First-principles data

r2SCAN+rVV10 with HSE06 band edges predicts that a vertical TeO₂/BiOBr heterostructure of monolayers (remark: this method failed a lab check: barrier for holes) has a valence band step from the top layer to the bottom layer of -1.33 eV.

r2SCAN+rVV10 gives FeB-type ZrGe a W_adh with MgO(001) (DFT, r²SCAN+rVV10) of 0.73 J m-2, an interface energy γ_int on MgO(001) from r²SCAN+rVV10 of 1.98 J m-2 and a W_ad/W_coh with MgO(001) (r²SCAN+rVV10) of 0.25.

r2SCAN+rVV10 gives the β-BaO₂H₂ (10-1)/hexagonal PbI₂ (0001) [4H polytype] interface a W_sep of 0.344 J m-2, a d_min (film–substrate) of 2.25 Å and an interface dipole (ID) of -1.51 eV.

r2SCAN+rVV10 gives the C11b TaNi₂ (110)/orthorhombic InSbS₃ (001) interface (remark: this method failed a lab check: work of separation) a W_sep of 2.18 J m-2.

r2SCAN+rVV10 gives the cubic ScS (100)/cubic SrO (100) interface, fit 2 a d_min (film–substrate) of 1.95 Å and an interface dipole (ID) of 1.62 eV.

r2SCAN+rVV10 predicts that the trigonal CaCd₂Sb₂ (0001)/cubic Si (111) interface has a d_min (film–substrate) of 2.58 Å.

r2SCAN with HSE06 band edges gives the Cr₃Si/ZnSe (110) metal-semiconductor junction (remark: this method failed a lab check: a barrier's change between two contacts on one III–V crystal; this method failed a lab check: a barrier's change between two nitrides or other such compounds on Si or Ge) a Schottky barrier to the conduction band of 0.910 eV and a Schottky barrier to the valence band of 1.38 eV.

r2SCAN+rVV10 with HSE06 band edges predicts that face-centered cubic Au (100)/tetragonal BaZrN₂ (001) (remark: this method failed a lab check: a barrier's change between two metals on one substrate) has a Schottky barrier to the conduction band of 1.67 eV and a Schottky barrier to the valence band of 0.317 eV.

r2SCAN+rVV10 predicts that the cubic Ca₃SnO (100)/tetragonal Sr₄P₂O (001) interface has a W_sep of 0.831 J m-2, a d_min (film–substrate) of 2.35 Å and an interface dipole (ID) of 0.388 eV.

r2SCAN+rVV10 gives the NaCl-type NdTe (100)/hexagonal BeO (10-10) interface (remark: this method failed a lab check: work of separation) a W_sep of 0.885 J m-2.

DFT (r2SCAN) gives HfRu on amorphous SiO2 (remark: a learned potential made the glass) an EWF of 3.81 eV, a work function of the metal surface exposed by separating the interface of 3.52 eV and an ideal work of separation with unrelaxed surfaces of 1.98 J m-2.

r2SCAN+rVV10 predicts that the cubic TiN (100)/rhombohedral KBrO₃ (11-20) interface (remark: this method failed a lab check: work of separation) has a W_sep of 2.41 J m-2.

r2SCAN+rVV10 with HSE06 band edges gives trigonal Rb₂PtC₂ (10-10)/hexagonal ZnO (11-20) a valence band step from the substrate to the film of 2.03 eV and a conduction band step from the substrate to the film of 1.00 eV.

r2SCAN+rVV10 predicts that the orthorhombic NiGe (011)/hexagonal BeO (10-10) interface has a d_min (film–substrate) of 2.12 Å and an interface dipole (ID) of 0.726 eV.

r2SCAN+rVV10 gives Sr(111) on Li2O(111) (antifluorite structure) (remark: this method failed a lab check: a work of adhesion's change between two substrates) a W_sep of 0.260 J m-2, an effective work of adhesion min(W_sep, 2γ_metal) of 0.256 J m-2 and a Young's contact angle of 114 degrees.

r2SCAN+rVV10 predicts that the hexagonal Mg (0001)/B32 LiGa (111) interface has a W_sep of 0.808 J m-2, a d_min (film–substrate) of 2.67 Å and a work function difference (film minus the substrate) of 0.750 eV.

r2SCAN+rVV10 gives the cubic Ar (110)/orthorhombic CdP₂ (100) interface a W_sep of 0.154 J m-2, a d_min (film–substrate) of 3.20 Å and an interface dipole (ID) of -0.318 eV.

r2SCAN+rVV10 predicts that the cubic V₃Sb (110)/cubic AlAs (110) interface has a d_min (film–substrate) of 2.48 Å and an interface dipole (ID) of -0.621 eV.

r2SCAN+rVV10 gives P63/mmc Mg(0001) on I-42d AgInS2(101), fit 4 (remark: this method failed a lab check: work of separation) a W_sep of 1.05 J m-2.

r2SCAN+rVV10 predicts that a vertical CdBr₂/BiITe heterostructure of monolayers has a binding energy per unit area of 9.88 meV Å⁻², an interlayer spacing of 3.63 Å and an interfacial dipole shift of -0.0200 eV.

DD-RSH-CAM predicts that MgSc₂O₄ in #62 has a calculated bandgap difference (lowest direct − fundamental, DD-RSH-CAM) of 0.00 eV.

r2SCAN+rVV10 with HSE06 band edges predicts that orthorhombic LaFeO₃ (100)/cubic Ge (110) has a valence band step from the substrate to the film of -2.85 eV and a conduction band step from the substrate to the film of 0.132 eV.

DFT (r2SCAN) predicts that ZrO₂ covered by AlCu (remark: a learned potential made the glass) has a work function of the metal surface exposed by separating the interface of 4.22 eV and an ideal work of separation with unrelaxed surfaces of 1.82 J m-2.

r2SCAN+rVV10 predicts that the fcc Cu (100)/cubic Y₂Ti₂O₇ (100) interface (remark: this method failed a lab check: work of separation) has a W_sep of 0.872 J m-2.